[TASK] C on O's site near the interface of amorphous SiO2 on amorphous InGaZnO4, 6.4 Å into the amorphous InGaZnO4 from interface 2 (remark: one site in one model; a metastable level in HSE06; includes a wider rearrangement of the stack; an unsure charge correction; the same calculation in HSE06 missed its lab check): +3/+2 trap level above the valence band edge of amorphous InGaZnO4 = 1.30 eV